crystal; space group; theory; V/N [Å³/atom]
In₂O₂Te; I4/mmm; SevenNet-0 (machine-learned potential); 17.8